At the DFT (PBEsol) level, In4GaAs3Sb2 (Imm2) (+2.25% biaxial strain in the (010) plane, other dimensions held) shows a density of electronic states g(E) within roughly 0.2 eV on either side of the Fermi level of 0.560 states/eV per atom, a strain energy per atom of 10.68 meV per atom and a mean in-plane stress (negative in compression) of 3.201 GPa. At the v2-sregTM level, U2Ni3Al (P63/mmc) shows a density of electronic states g(E) within roughly 0.4 eV on either side of the Fermi level of 1.343 states/eV per atom, a spin polarisation near the Fermi level of 16.46 % and a largest local magnetic moment (spin contribution) of 1.354 μ_B. According to SevenNet-l3i5 (machine-learned potential), Y4RuNi3 (P4/mmm) has an atomic volume of 20 Å^3/atom. At the HSE06+D3 level, trigonal Se2Si (P-3m1, trigonal) (-1% uniaxial strain along [11-20]) shows a strain averaged over the two transverse directions of 0.238 %. At the SevenNet-0 (machine-learned potential) level, cubic CoMoNbRu (F-43m, cubic) (+2.4% uniaxial strain along [111], other dimensions held) shows a strain energy per atom of 8.071 meV per atom and a σ (uniaxial, tension positive) of 7.151 GPa. According to r2SCAN meta-GGA, rhombohedral B4MoW (R-3m, rhombohedral) (R-3m order with 0% unlike pairs) has a ΔE_f of -0.4 eV/atom. According to DFT (PBEsol), orthorhombic Au2Cu2Ni5 (Immm, orthorhombic) (-1% biaxial strain in the (001) plane) has a density of electronic states g(E) within roughly 0.2 eV on either side of the Fermi level of 1.347 states/eV per atom, a spin polarisation near the Fermi level of -58.70 %, a largest local magnetic moment (spin contribution) of 0.376 μ_B, a strain energy per atom of 2.444 meV per atom and a mean in-plane stress (negative in compression) of -3.145 GPa. At the DFT (PBEsol) level, tetragonal Fe3Rh2 (P4/mmm, tetragonal) shows a c13 of 180.8 GPa, a c33 of 302.3 GPa, a c44 of 125.0 GPa, a largest local magnetic moment (spin contribution) of 3.191 μ_B, a Voigt-Reuss-Hill Poisson ratio ν_VRH of 0.313 and a v_L (polycrystal) of 5.909 km/s.